## Fe3 O6 Sc1 (Cm)
r²SCAN+U results
bulk modulus: 154 GPa